We ran r²SCAN molecular dynamics on one impact of a neutral 25 eV He atom on bare monoclinic HfO2(-111) slab (incident along the normal, aimed at a point 0.1 Å from the highest Hf atom, on a line that passes 1.69 Å from O at the top and 0.10 Å from Hf 0.9 Å below the top, slab at 0 K) (remark: not checked against measurements; one trajectory, not a mean) and found that its number of the slab's bonds left broken is 0.00.
When one impact of a neutral 14.3 eV Xe atom on bare Pt(111) (incident at 45° from the normal, on a line that passes 1.40 Å from Pt at the top and 1.12 Å from Pt at the top, slab at 0 K) is calculated with RPBE molecular dynamics (remark: not checked against measurements; one trajectory, not a mean), the number of the slab's bonds left broken is 0.00.
We ran r²SCAN molecular dynamics on one impact of a neutral 8 eV He atom on bare W(100) slab (incident along the normal, on a line that passes 1.86 Å from W at the top and 1.91 Å from W at the top, slab at 0 K) (remark: not checked against measurements; one trajectory, not a mean) and found that its number of the slab's bonds left broken is 0.00.
We ran r²SCAN molecular dynamics on one impact of a neutral 50 eV Ar atom on bare Cu(111) (incident along the normal, on a line that passes 0.71 Å from Cu at the top and 1.90 Å from Cu at the top, slab at 0 K) (remark: not checked against measurements; one trajectory, not a mean) and found that its number of the slab's bonds left broken (between the atoms that remain, after relaxing) is 10 and its number of new bonds in the slab (between the atoms that remain, after relaxing) is 5.
We ran r²SCAN molecular dynamics on one impact of a neutral 50 eV Ar atom on rearranged form of amorphous Si3N4 with F and NH (incident along the normal, on a line that passes 1.77 Å from H 0.7 Å above the top and 1.30 Å from N at the top, slab at 0 K) (remark: not checked against measurements; a longer run might end differently; one trajectory, not a mean; a learned potential made the glass) and found that its number of the slab's bonds left broken (between the atoms that remain, after relaxing) is 3 and its number of new bonds in the slab (between the atoms that remain, after relaxing) is 5.
We ran r²SCAN molecular dynamics on one impact of a neutral 42 eV Ar atom on graphite(0001) (incident along the normal, on a line that passes 0.08 Å from C at the top and 1.36 Å from C at the top, slab at 0 K) (remark: not checked against measurements; one trajectory, not a mean) and found that its number of the slab's bonds left broken is 0.00.
We ran r²SCAN molecular dynamics on one impact of a neutral 25 eV Ar atom on bare silicon (100) with p(2×2) dimer buckling (incident along the normal, on a line that passes 1.31 Å from Si 0.7 Å below the top and 0.90 Å from Si 1.4 Å below the top, slab at 0 K) (remark: not checked against measurements; one trajectory, not a mean) and found that its number of the slab's bonds left broken (between the atoms that remain, after relaxing) is 8 and its number of new bonds in the slab (between the atoms that remain, after relaxing) is 8.
When one impact of a neutral 15 eV Ar atom on bare Mo(110) (incident along the normal, aimed at a point 0.1 Å from the middle of the widest gap between the top atoms, on a line that passes 1.56 Å from Mo at the top and 1.72 Å from Mo at the top, slab at 0 K) is calculated with r²SCAN molecular dynamics (remark: not checked against measurements; one trajectory, not a mean), the number of the slab's bonds left broken is 0.00.
When one impact of a neutral 25 eV Ar atom on rearranged form of amorphous SiO2 with F (incident along the normal, on a line that passes 0.81 Å from F at the top and 1.47 Å from Si 1.3 Å below the top, slab at 0 K) is calculated with r²SCAN molecular dynamics (remark: not checked against measurements; one trajectory, not a mean; a learned potential made the glass), the number of the slab's bonds left broken (between the atoms that remain, after relaxing) is 1 and the number of new bonds in the slab (between the atoms that remain, after relaxing) is 2.